Task: estimate the PBEsol result for a neutral Y monovacancy (site 2 of 2) in ordered YTa0.5Nb0.5O4 [C2, monoclinic] (supercell of 24 atoms).
Answer: mean outward displacement of first-shell atoms from the defect site 0.151 Å and maximum host-atom displacement 0.280 Å

Q: What does PBE give for a neutral Sb vacancy in In2AsSb [P3m1] (under +1% of biaxial strain in the (0001) plane, 36-atom cell)?
A: The mean outward displacement of first-shell atoms from the defect site is -0.242 Å and the maximum host-atom displacement is 0.598 Å.

Task: estimate the PBE result for a neutral Ga vacancy (site 2 of 6) in Ga3As2Sb [P3m1] (36-atom cell).
Answer: mean outward displacement of first-shell atoms from the defect site -0.176 Å and maximum host-atom displacement 0.280 Å

Q: What does PBE+D3(BJ) give for a neutral Te-on-As antisite defect (next to 6 Te) in As2Te3 [C2/m, monoclinic] (supercell of 30 atoms)?
A: The mean outward displacement of first-shell atoms from the defect site is 0.146 Å and the maximum host-atom displacement is 0.192 Å.

Q: What does r2SCAN give for a neutral Si vacancy in ZrSiC2 [R3m] (64-atom cell)?
A: The mean outward displacement of first-shell atoms from the defect site is 0.465 Å and the maximum host-atom displacement is 0.562 Å.

Task: estimate the PBEsol result for a neutral N monovacancy (site 1 of 2) in Hf2NbN3 [Immm, orthorhombic] (supercell of 30 atoms).
Answer: mean outward displacement of first-shell atoms from the defect site 0.028 Å and maximum host-atom displacement 0.046 Å

Q: What does r2SCAN give for a neutral Te monovacancy (site 1 of 4) in ZrGeTe4 [Cmc21, orthorhombic] (supercell of 36 atoms)?
A: The mean outward displacement of first-shell atoms from the defect site is -0.169 Å and the maximum host-atom displacement is 0.711 Å.

Task: estimate the PBEsol result for a neutral O vacancy (next to 3 Mg and 1 Zn) in Mg2CdZnO4 [Pm] (under +0.8% of biaxial strain in the (001) plane (on the ordered crystal's own axes), 32-atom cell).
Answer: mean outward displacement of first-shell atoms from the defect site 0.029 Å and maximum host-atom displacement 0.201 Å